{"formula": "trigonal Sc3Zn2Ga", "sg": "P-3m1", "case": "biaxial ε_∥ = -0.8%, (0001) plane", "xc": "DFT-r2SCAN", "remark": "without LO-TO splitting", "highest phonon wavenumber at q = 0 (without LO–TO splitting) [cm^-1]": 244}
{"formula": "rhombohedral ordered Ga0.6Al0.4P0.2Sb0.8", "sg": "R3m", "xc": "PET-OMAD-S (machine-learned potential)", "remark": "without LO-TO splitting", "highest phonon wavenumber at q = 0 (without LO–TO splitting) [cm^-1]": 339}
{"formula": "monoclinic YAgTe2", "sg": "P2/m", "xc": "DFT-PBEsol", "remark": "without LO-TO splitting", "highest phonon wavenumber at q = 0 (without LO–TO splitting) [cm^-1]": 181}
{"formula": "tetragonal Pt3RhCu2Al6", "sg": "I4mm", "case": "biaxial ε_∥ = -1%, (001) plane", "xc": "DFT-r2SCAN", "remark": "without LO-TO splitting", "highest phonon wavenumber at q = 0 (without LO–TO splitting) [cm^-1]": 343}